DFT results

| Formula | Symmetry | Method | Result |
|---|---|---|---|
| MgCu2P4 | Fddd | r2SCAN shifted to the HSE06 gap | refractive index n_a at 589 nm 4.19; refractive index along the b axis at 589 nm 4.38; refractive index along the c axis at 589 nm 4.58 |
| Na4PbS4 | P-421c | r2SCAN shifted to the HSE06 gap | RI at 589 nm (polarization ⊥ c) 2.36; refractive index along the c axis at 589 nm 2.42 |
| C8H7N3OS | P21/c | r2SCAN+rVV10 shifted to the HSE06 gap | refractive index along the b axis at 589 nm 1.90; n(589 nm) nearly ⊥ ab 2.05; n(589 nm) at 10° from the a axis 2.21 |
| Ba2AgGaS4 | P21/c | r2SCAN+rVV10 shifted to the HSE06 gap | refractive index along the b axis at 589 nm 2.40; n(589 nm) nearly ⊥ ab 2.45; n(589 nm) at 3° from the a axis 2.49 |
| Tl2Te3 | C2/c | r2SCAN+rVV10 shifted to the HSE06 gap | refractive index along the b axis at 589 nm 4.86; n(589 nm) at 29° from the a axis 6.02; refractive index at 45° from [001] at a wavelength of 589 nm 6.32 |
| KSrPuBr6 | P-31c | r2SCAN+rVV10 shifted to the HSE06 gap | RI at 589 nm (polarization ⊥ c) 1.69; refractive index along the c axis at 589 nm 1.67 |
| LaBi3Ni4O12 | P1 | r2SCAN+U shifted to the HSE06 gap | n(589 nm) at 44° from the a axis 2.62; refractive index n at 47° from [010] (λ = 589 nm) 2.86; refractive index at 16° from [001] at a wavelength of 589 nm 3.31 |
| Y5O4(TeO3)2Br3 | C2/m | r2SCAN shifted to the HSE06 gap | refractive index at 18° from [001] at a wavelength of 589 nm 2.01; refractive index along the b axis at 589 nm 2.07; n(589 nm) at 17° from the a axis 2.11 |
| lanthanum yttrium sulfide | Pnma | r2SCAN shifted to the HSE06 gap | refractive index n_a at 589 nm 2.79; refractive index along the b axis at 589 nm 2.80; refractive index along the c axis at 589 nm 2.84 |
| CePaN2Te | I4mm | r2SCAN shifted to the HSE06 gap | RI at 589 nm (polarization ⊥ c) 2.13; refractive index along the c axis at 589 nm 1.74 |
| C6H5Ag2ClO5S | P21/c | r2SCAN+rVV10 shifted to the HSE06 gap | refractive index along the b axis at 589 nm 1.83; n(589 nm) at 22° from the a axis 1.88; refractive index at 33° from [001] at a wavelength of 589 nm 2.05 |
| Bi2GaAlO6 | P21/c | r2SCAN shifted to the HSE06 gap with spin–orbit coupling | refractive index along the b axis at 589 nm 2.60; n(589 nm) at 16° from the a axis 2.66; refractive index at 51° from [001] at a wavelength of 589 nm 2.66 |
| SrBi2Se4 | R-3m | r2SCAN+rVV10 shifted to the HSE06 gap | RI at 589 nm (polarization ⊥ c) 4.23; refractive index along the c axis at 589 nm 3.66 |
| C12H21N2NaS | P-1 | r2SCAN+rVV10 shifted to the HSE06 gap | refractive index n at 31° from [010] (λ = 589 nm) 1.60; refractive index at 589 nm nearly parallel to a* 1.75; refractive index at 8° from [001] at a wavelength of 589 nm 1.91 |
| C16H13Cl2P | P-1 | r2SCAN+rVV10 shifted to the HSE06 gap | n(589 nm) at 22° from the a axis 1.67; refractive index n at 37° from [010] (λ = 589 nm) 1.92; refractive index at 49° from [001] at a wavelength of 589 nm 2.55 |
| Rb2TcI4Br2 | C2/m | r2SCAN+rVV10 shifted to the HSE06 gap | n(589 nm) at 11° from the a axis 2.41; refractive index along the b axis at 589 nm 2.71; refractive index at 54° from [001] at a wavelength of 589 nm 2.78 |
| Cs3LaY2S6 | C2/m | r2SCAN+rVV10 shifted to the HSE06 gap | refractive index at 589 nm normal to the ab plane 2.20; refractive index along the b axis at 589 nm 2.27; refractive index n_a at 589 nm 2.28 |
| Cs2DyErSe4 | P-3m1 | r2SCAN+rVV10 shifted to the HSE06 gap | RI at 589 nm (polarization ⊥ c) 2.45; refractive index along the c axis at 589 nm 2.36 |
| AgBi(SeO4)2 | I-4 | r2SCAN shifted to the HSE06 gap | RI at 589 nm (polarization ⊥ c) 2.14; refractive index along the c axis at 589 nm 2.12 |
| argentic fluoride | Immm | r2SCAN+rVV10 shifted to the HSE06 gap | refractive index n_a at 589 nm 2.65; refractive index along the b axis at 589 nm 1.64; refractive index along the c axis at 589 nm 1.93 |
| oxovanadium(V) phosphate | C2/m | r2SCAN+rVV10 shifted to the HSE06 gap | n(589 nm) at 27° from the a axis 2.03; refractive index at 11° from [001] at a wavelength of 589 nm 2.07; refractive index along the b axis at 589 nm 2.12 |
| BaCuInSe3 | Cmcm | r2SCAN+rVV10 shifted to the HSE06 gap | refractive index n_a at 589 nm 3.53; refractive index along the b axis at 589 nm 2.90; refractive index along the c axis at 589 nm 3.36 |
| C12H14FeN4O6 | P-1 | r2SCAN+rVV10 shifted to the HSE06 gap | refractive index at 10° from [001] at a wavelength of 589 nm 1.35; n(589 nm) at 57° from the a axis 1.55; refractive index n at 33° from [010] (λ = 589 nm) 2.01 |
| anhydrous magnesium perchlorate | P21/c | r2SCAN shifted to the HSE06 gap | refractive index at 589 nm normal to the bc plane 1.59; refractive index along the b axis at 589 nm 1.59; refractive index along the c axis at 589 nm 1.61 |